formula	symmetry	functional	calculated lowest direct bandgap [eV]	calculated energy gap including spin-orbit interaction [eV]
Cs3LiAg2Bi2	C2/m	HSE06	1.79	1.24